Simulation summary

| Compound | System | Functional | Remark | Result |
|---|---|---|---|---|
| 4-atom ruthenium cluster supported on hydroxylated α-Al2O3(0001) bearing 15.3 bridging OH per square nanometre | putative global minimum, unreacted with the surface | HSE06+D3(BJ)//r2SCAN+rVV10 | the same calculation in r2SCAN+rVV10 missed its lab check; rests on an intact structure that is metastable against reacting with the surface; its magnetic state differs between methods; the flat form isn't level | average adatom–adatom binding energy per atom of the cluster, isolated-adatom reference (positive = attractive) 1.68 eV |
| adsorbed Pd cluster of size n = 3 on Co(0001) | putative global minimum, unreacted with the surface | RPBE | the same calculation in r2SCAN+rVV10 missed its lab check | average adatom–adatom binding energy per atom of the cluster, isolated-adatom reference (positive = attractive) 0.17 eV; energy to remove one atom from the cluster as an isolated adatom 0.32 eV; Eb = (E_slab + n E_atom − E_cluster/slab)/n 3.01 eV |
| a 2-atom Co cluster on chlorinated monoclinic HfO2(-111), with 2.3 terminal Cl and 6.9 bridging Cl per nm² | lowest form found, including any reaction with the surface | PBEsol | the same calculation in r2SCAN+rVV10 missed its lab check; it reacts with the surface, and a lower structure may well be missing | average adatom–adatom binding energy per atom of the cluster, isolated-adatom reference (positive = attractive) 0.96 eV; energy per atom relative to the bulk metal 1.93 eV; Eb = (E_slab + n E_atom − E_cluster/slab)/n 3.89 eV |
| clean Ti-terminated TiN(111) surface with an adsorbed Cu_5 cluster | putative global minimum, unreacted with the surface | r2SCAN+rVV10 | this method missed its lab check; a larger cell may hold a lower, longer shape; the slab's magnetism may be an artefact | average adatom–adatom binding energy per atom of the cluster, isolated-adatom reference (positive = attractive) 0.29 eV; energy per atom relative to the bulk metal 0.03 eV; Eb = (E_slab + n E_atom − E_cluster/slab)/n 4.10 eV; E_frag (3 + 2 atoms, fragments adsorbed) 0.43 eV |